Calculated properties

- MnV2Se4 (space group C2/m): r²SCAN + spin-orbit coupling magnetocrystalline anisotropy constant 0.096 MJ/m³, magnetocrystalline energy 0.028 meV per magnetic atom
- CoGa2Ni9 (space group P4/mmm, no. 123): r²SCAN + spin-orbit coupling magnetocrystalline anisotropy constant 0.28 MJ/m³, magnetocrystalline energy 0.039 meV per magnetic atom, anisotropy field 1.2 T, magnetic hardness parameter 1.04, upper limit of the energy product 65 kJ/m³
- B2FeRh5Sc2 (space group P4/mbm, no. 127): r²SCAN + spin-orbit coupling magnetocrystalline anisotropy constant -0.63 MJ/m³, magnetocrystalline energy -0.52 meV per magnetic atom
- IrNi2Rh2 (space group R-3m, no. 166): r²SCAN + spin-orbit coupling magnetocrystalline anisotropy constant 0.24 MJ/m³, magnetocrystalline energy 0.048 meV per magnetic atom
- CrMo5 (space group Cmmm, no. 65): r²SCAN + spin-orbit coupling magnetocrystalline anisotropy constant 0.031 MJ/m³, magnetocrystalline energy 0.017 meV per magnetic atom
- Ni3Pt3Rh2 (space group Immm, no. 71): r²SCAN + spin-orbit coupling magnetocrystalline anisotropy constant 1.74 MJ/m³, magnetocrystalline energy 0.23 meV per magnetic atom, anisotropy field 6.9 T, magnetic hardness parameter 2.35, upper limit of the energy product 79 kJ/m³
- FeIrNbRu (space group Pmmm, no. 47): r²SCAN + spin-orbit coupling magnetocrystalline anisotropy constant 1.12 MJ/m³, magnetocrystalline energy 0.40 meV per magnetic atom
- FeCoB (space group Fmmm): r²SCAN + spin-orbit coupling magnetocrystalline anisotropy constant 0.62 MJ/m³, magnetocrystalline energy 0.051 meV per magnetic atom, anisotropy field 0.97 T, magnetic hardness parameter 0.55, upper limit of the energy product 519 kJ/m³
- Cr2IrC (space group R3m): r²SCAN + spin-orbit coupling magnetocrystalline anisotropy constant 2.91 MJ/m³, magnetocrystalline energy 0.79 meV per magnetic atom
- Co2MnZn2 (space group R-3m, no. 166): r²SCAN + spin-orbit coupling magnetocrystalline anisotropy constant -0.19 MJ/m³, magnetocrystalline energy -0.025 meV per magnetic atom
- AsCoCr (space group P-62m, no. 189): r²SCAN + spin-orbit coupling magnetocrystalline anisotropy constant 0.19 MJ/m³, magnetocrystalline energy 0.024 meV per magnetic atom, anisotropy field 0.38 T, magnetic hardness parameter 0.39, upper limit of the energy product 267 kJ/m³
- CaCrNiP2 (space group I-4m2, no. 119): r²SCAN + spin-orbit coupling magnetocrystalline anisotropy constant 0.33 MJ/m³, magnetocrystalline energy 0.17 meV per magnetic atom, anisotropy field 3.0 T, magnetic hardness parameter 2.30, upper limit of the energy product 16 kJ/m³
- MnNi12Sn3 (space group P4/mmm, no. 123): r²SCAN + spin-orbit coupling magnetocrystalline anisotropy constant -0.045 MJ/m³, magnetocrystalline energy -0.0092 meV per magnetic atom
- Mn3Ni12Si (space group P4/mmm): r²SCAN + spin-orbit coupling magnetocrystalline anisotropy constant -0.048 MJ/m³, magnetocrystalline energy -0.0052 meV per magnetic atom
- double perovskite CrO6SbSr2 (space group I4/m, no. 87): r²SCAN + spin-orbit coupling magnetocrystalline anisotropy constant -0.019 MJ/m³, magnetocrystalline energy -0.015 meV per magnetic atom
- As2CaFe2 (space group I4/mmm, no. 139): r²SCAN + spin-orbit coupling magnetocrystalline anisotropy constant 0.34 MJ/m³, magnetocrystalline energy 0.098 meV per magnetic atom
- Co12Lu2P7 (space group P-6, no. 174): r²SCAN + spin-orbit coupling magnetocrystalline anisotropy constant 0.051 MJ/m³, magnetocrystalline energy 0.013 meV per magnetic atom
- CEu2F2N2 (space group P-3m1, no. 164): r²SCAN + spin-orbit coupling magnetocrystalline anisotropy constant -0.41 MJ/m³, magnetocrystalline energy -0.15 meV per magnetic atom
- Cs2MnBr4Cl2 (space group I4/mmm): r²SCAN + spin-orbit coupling magnetocrystalline anisotropy constant 0.46 MJ/m³, magnetocrystalline energy 0.81 meV per magnetic atom
- Ge6Mn6Zr (space group P6/mmm, no. 191): r²SCAN + spin-orbit coupling magnetocrystalline anisotropy constant -0.21 MJ/m³, magnetocrystalline energy -0.041 meV per magnetic atom
- Co3Zn5 (space group Fmmm): r²SCAN + spin-orbit coupling magnetocrystalline anisotropy constant 0.92 MJ/m³, magnetocrystalline energy 0.19 meV per magnetic atom
- Au3Ni13 (space group Amm2, no. 38): r²SCAN + spin-orbit coupling magnetocrystalline anisotropy constant 0.31 MJ/m³, magnetocrystalline energy 0.029 meV per magnetic atom, anisotropy field 1.3 T, magnetic hardness parameter 1.04, upper limit of the energy product 72 kJ/m³
- CrGaV (space group I4mm, no. 107): r²SCAN + spin-orbit coupling magnetocrystalline anisotropy constant 0.041 MJ/m³, magnetocrystalline energy 0.0052 meV per magnetic atom
- CoCu3La4 (space group P4/mmm, no. 123): r²SCAN + spin-orbit coupling magnetocrystalline anisotropy constant 0.017 MJ/m³, magnetocrystalline energy 0.021 meV per magnetic atom